Simulation summary

Task: estimate the LDA result for BiMnS₂Br(100) (space group #12) (thickness t = 18.7 Å) (remark: not the ground state).
Answer: electron affinity 4.12 eV